Computed values

r2SCAN+rVV10 gives a neutral In atom on Si's site in clean silicon (001)-2×1 with an phosphorus top layer (cell area 2.36 nm²) a Hirshfeld charge of the In atom (in the second atomic layer) of 0.18 e, a Hirshfeld charge of the In atom (in the third atomic layer (between the dimer rows)) of 0.08 e, a Hirshfeld charge of the In atom (in the fourth atomic layer (between the dimer rows)) of 0.08 e, a Hirshfeld charge of the In atom (in the fourth atomic layer (under a dimer row)) of 0.06 e, a Hirshfeld charge of the In atom (in the sixth atomic layer) of 0.08 e and a Hirshfeld charge of the In atom (in the ninth atomic layer) of 0.08 e.